[DFT (r2SCAN)] Fe3 Ni1 Ti4 [Pmmm, No. 47], tantalum-for-titanium substitution (next to 8 Fe), substitution level 1/16: lattice constant a = 2.951 Å, lattice constant b = 4.189 Å, lattice constant c = 8.360 Å, mean distance from the doped site to its 8 nearest neighbours = 2.563 Å, change in volume per atom = 0.667 %
[hybrid DFT (HSE06)] Ni2 Pt1 Ru1 (110) surface [P4/mmm, No. 123], 11.2 Å thick film: calculated band gap = 0.00 eV
[hybrid DFT (HSE06)] As3 Ga1 In3 P1 (010) surface [Cm, No. 8], 6.3 Å thick film: ionization energy = 5.41 eV
[mBEEF] Ta2Mo2C3 [C2/m], (010) surface, 7.7 Å film (remark: doubtful: it includes the strain energy of another functional's geometry): surface energy = 3.04 J/m²
[optB88-vdW] Pt5 S1 Se4 Te5 [P3m1, No. 156], bromine-for-selenium substitution (site 4 of 4), substitution level 1/12 (remark: doubtful: it includes the strain energy of another functional's geometry): substitution energy = -0.06 eV
[DFT (r2SCAN)] Cd1 Mg1 O3 Zn1 [P63mc, No. 186], neutral cadmium monovacancy, pure-element reservoirs, 48-atom supercell: formation energy = 5.10 eV
[vdW-DF3-opt1] As4 La5 P1 (010) surface [Immm, No. 71], 9.1 Å thick film: work function = 3.83 eV
[SevenNet-0 (machine-learned potential)] Ge1 Hf1 Ti1 [P31m, No. 157], zirconium-for-hafnium substitution, substitution level 1/9: substitution energy = -0.14 eV
[DFT (PBEsol)] YPdGa2 [Cmcm], Ge substituting for Ga, 1 in 16: density of states within about 0.4 eV of the Fermi level = 0.388 states/eV per atom
[hybrid DFT (HSE06)] Sc4 Y1 (110) surface [I4/mmm, No. 139], 4.7 Å thick film (remark: doubtful: it includes the strain energy of another functional's geometry): surface energy = 1.00 J/m²
[MACE-MPA-0 (machine-learned potential)] As2 Cs2 In2 O1 [C2/m, No. 12] (remark: without LO-TO splitting): highest zone-center phonon = 518 cm⁻¹
[DFT (r2SCAN)] Ag1 Pt2 Ru3 [Cm, No. 8]: formation energy = 0.17 eV per atom
[DFT (r2SCAN)] C5 Si4 W1 [R3m, No. 160]: lattice constant a = 3.090 Å, lattice constant c = 39.38 Å
[HSE06+D3(BJ)] Hf2 Se8 Sn1 Zr1 [P2/m, No. 10], phosphorus-for-selenium substitution (site 2 of 4), substitution level 1/16: density of states within about 0.4 eV of the Fermi level = 0.242 states/eV per atom
[DFT (r2SCAN)] Pd8 V1 [I4/mmm, No. 139], platinum-for-palladium substitution (next to 10 Pd and 2 V), substitution level 1/24: density of states within about 0.4 eV of the Fermi level = 0.997 states/eV per atom
[DFT (r2SCAN)] Ag1 In1 Pd1 Rh1 (110) surface [F-43m, No. 216], 4.5 Å thick film: work function = 4.64 eV